Calculated properties

| Compound | Space group | Case | Method | Remark | Result | experimental value |
|---|---|---|---|---|---|---|
| In₂Ga₄PAs₅ | Pmm2 | uniaxial [001] strain of -3.6% | HSE06 | - | volume 23.9 A^3/atom | - |
| BaLaCoO₄ | I4mm | - | mBEEF | - | density of states N(E) averaged over approximately EF ± 0.2 eV 0.363 states/eV per atom; degree of spin polarisation around EF -50.06 %; maximum local spin moment 2.283 μB | - |
| MnAlF₅ | Immm | - | r²SCAN | without LO-TO splitting | highest-frequency Γ mode without LO–TO splitting 677 cm-1 | - |
| Tl₂CdZnF₆ | Fm3̄m | - | DD-RSH-CAM | - | calculated minimum direct energy gap 6.686 eV | - |
| LiSnAs | P63mc | - | WC | - | calculated VBM–CBM gap 0.00 eV | - |
| MgAgBr₃ | R3̄ | - | r²SCAN | - | average electron effective mass 0.33 mₑ | - |
| TiPt₂S₃Se₃ | P3m1 | (0001) in-plane biaxial strain of -3% | optB88-vdW | - | calculated VBM–CBM gap 0.00 eV | - |
| hexagonal gallium(II) sulfide | - | uniaxial [0001] strain of -1.5% | LDA | - | calculated VBM–CBM gap 1.15 eV | unstrained GaS (hexagonal, P63/mmc): band gap = 2.59 eV (indirect) |